Simulation summary

Formula & Space group & System & Theory & Remark & Result \\
\hline
V$_{2}$MoFe & #123 & neutral interstitial C (C$_\text{i}$), 32-atom cell & BEEF-vdW & doubtful: the average over energy may be far from the value at the Fermi level itself, and can even change the other way & density of electronic states g(E) within roughly 0.4 eV on either side of the Fermi level 0.784 states/eV per atom \\
Pt2SeS & P42 & - & GFN1-xTB (tight binding) & - & excess enthalpy over a mechanical mixture of P42/m PtS and P42/m PtSe 11.45 meV atom⁻¹ \\
TiTa2Nb2 & C2/m & (100) surface, 6.7 Å film & DFT-PBEsol & - & surface energy per unit area 2.89 J m⁻² \\
(0 0 1) NbIr$_{2}$ surface & #141 & 12.0 Å film & DFT (LDA) & doubtful: it includes the strain energy of another functional's geometry & surface energy per unit area 3.32 J m⁻² \\
SrNi$_{2}$Mg$_{3}$ & #191 & - & r²SCAN-L & - & density of electronic states g(E) within roughly 0.4 eV on either side of the Fermi level 0.561 states/eV per atom \\
ScTi4Rh5 & P4/mmm & - & PET-MAD-S 1.6 (machine-learned potential) & - & elastic constant C$_{44}$ 50.31 GPa; Poisson's ratio from the Hill-averaged bulk and shear moduli 0.377; v$_{L}$ (polycrystal) 5.072 km s⁻¹; transverse elastic wave velocity in the polycrystal 2.257 km s⁻¹; Debye temperature from elastic wave velocities 306.0 K \\
Tl2SeSO4F2 & Pm, no. 6 & - & SevenNet-0 (machine-learned potential) & - & cell volume per atom 21.8 Å^3/atom \\
InAl$_{2}$BP$_{4}$ & #38 & - & DFT-r2SCAN & - & B$_{0}$ 89 GPa \\
MnPd$_{5}$Bi & #123 & neutral vacancy on the Pd sublattice (VPd) (12-fold site), 28-atom cell & DFT-r2SCAN & - & density of electronic states g(E) within roughly 0.4 eV on either side of the Fermi level 0.412 states/eV per atom; spin polarization around the Fermi energy 6.55 %; M$_{tot}$ per cell 18.82 μB; largest on-site spin moment 4.324 μB \\
Sc$_{2}$GaAlAs$_{4}$ & #38 & - & DFT-r2SCAN & - & cell volume per atom 25.7 Å^3/atom \\
(11-20) Cr$_{2}$SbTe$_{6}$ surface & #162 & 10.5 Å film & DFT-PBEsol & not the ground state & net magnetic moment μ 0.46 μB per atom \\
(0 1 0) Ga$_{3}$PAs$_{2}$ surface & #9 & 11.8 Å film & DFT-HSE06 & - & average nearest-neighbor distance 2.383 angstrom; height difference between the highest and lowest nuclei in the film 10.41 angstrom; minimum nearest-neighbour distance 2.329 angstrom \\